{"formula": "(001)-oriented Sc2GeTe surface", "sg": "P4/nmm", "xc": "r2SCAN meta-GGA", "E_surf [J/m²]": 0.17}